When hafnium substituting for zirconium in Zr2Pd9Cu (P4/mmm, No. 123) (1/4 substitution) is calculated with HSE06, the substitution energy is -0.12 eV. We ran optPBE-vdW on Pd3PtNi4Ge2Ti2 (I4mm) (remark: doubtful: it includes the strain energy of another functional's geometry) and found that its ΔE_f is -0.38 eV per atom. We ran HSE06 on neutral lithium on the calcium site in LiCa2NSe (P4/mmm, No. 123) (40-atom supercell) (remark: doubtful) and found that its total magnetic moment per cell is 0.249 μB and its maximum local spin moment is 0.077 μB. When bismuth substituting for antimony in Mg2InSbN4 (Pmn2_1, No. 31) (1/4 substitution) is calculated with HSE06 (remark: doubtful: it includes the strain energy of another functional's geometry), the substitution energy is 2.10 eV. When the (001) surface of TiNiSi-type YPdAl (3.8 Å thick film) is calculated with r2SCAN, the E_surf is 1.33 J m-2. We ran HISS on the (010) surface of GaO (gallium(II) oxide) (Immm, No. 71) (6.0 Å thick film) and found that its computed VBM–CBM gap is 3.82 eV. We ran PBEsol+DMFT on molybdenum substituting for strontium (12-fold site) in Ruddlesden–Popper Sr3Ti2O7 (16.7% Mo doping) and found that its largest paramagnetic-state d-shell local moment at long times is 1.947 μB and its largest instantaneous d-shell moment m_inst is 2.260 μB. We ran HSE06 on the (11-20) surface of YScPd4Sn2 (R-3m, No. 166) (9.3 Å thick film) and found that its computed VBM–CBM gap is 0.00 eV. When the (11-20) surface of RbMnVBr6 (P312) (10.0 Å film) is calculated with r2SCAN, the average nearest-neighbor distance is 2.587 Å, the geometric slab thickness excluding atomic radii is 10.11 Å and the shortest interatomic distance is 2.368 Å. When the (11-20) surface of Hf3ZrC2N2 (R3m) (8.1 Å film) is calculated with HSE06 (remark: doubtful: it includes the strain energy of another functional's geometry), the E_surf is 3.39 J m-2. When gold substituting for nickel in CoNi2Al4 (R-3m, No. 166) (1/8 substitution) is calculated with r2SCAN, the substitution energy is 0.85 eV. We ran rVV10 on neutral tungsten on the sulfur site (site 5 of 6) in TaWS3Te (P1, No. 1) (24-atom supercell, referenced to the pure elements) and found that its formation enthalpy is 4.22 eV.